Q: What does r2SCAN+rVV10 give for a 4-atom Ni cluster on the β-Si3N4(10-10) surface with NH2 and NH groups at 4.5 and 4.5 per nm², respectively (lowest in energy among the heaped or upright isomers) (remark: an atom lies within the surface)?
A: The minimum Ni–Ni distance within the cluster is 2.24 Å, the closest contact with a surface N atom is 1.97 Å, the net Bader charge of the cluster is -0.09 e, the net Hirshfeld spin moment of the cluster is 3.8 μB and the binding energy of the cluster to the surface, relative to the free cluster in the same frozen geometry (positive if bound) is 3.89 eV.

Q: What does r2SCAN+rVV10 give for Ni_6 cluster on the clean TiC(100) surface (lowest in energy among the heaped or upright isomers)?
A: The minimum Ni–Ni distance within the cluster is 2.29 Å, the closest contact with a surface C atom is 1.83 Å, the net Bader charge of the cluster is 0.00 e, the net Hirshfeld spin moment of the cluster is 2.9 μB and the binding energy of the cluster to the surface, relative to the free cluster in the same frozen geometry (positive if bound) is 11.29 eV.